hybrid DFT (HSE06) predicts that C12H9GdN2O8 (space group Cc, #9) has a computed least direct gap of 3.14 eV.
DFT (r2SCAN) gives Al2 Ge1 La6 (space group P-62m, #189) an elastic constant (C11) of 61.9 GPa, an elastic constant (C12) of 32.4 GPa, an elastic constant (C13) of 31.2 GPa, an elastic constant (C33) of 58.7 GPa and an elastic constant (C44) of 19.0 GPa.
DFT (r2SCAN) predicts that Co1 Ir1 Pt14 (space group Amm2, #38) has a plasma frequency of 4.47 eV, a rms Fermi velocity of 2.85 ×10⁵ m/s, a resistivity times mean free path of 8.03 ×10⁻¹⁶ Ω m², a lowest plasma frequency of 3.12 eV, a highest plasma frequency of 5.12 eV and a resistivity times mean free path along best axis of 6.46 ×10⁻¹⁶ Ω m².
DFT (r2SCAN) predicts that Al2 Co1 Sr1 (space group Cmcm, #63) has a colour CIELAB (L*) of 73, a colour CIELAB (a*) of 7, a colour CIELAB (b*) of 9 and a colour CIELAB (C*) of 11.